Formula & Symmetry & Method & Volume [Å³/atom] \\
\hline
CsCmS$_{2}$ & No. 166 & r²SCAN+rVV10 & 29.9 \\
HfRh3Ge2 & P63/mmc & DFT (r2SCAN) & 15.1 \\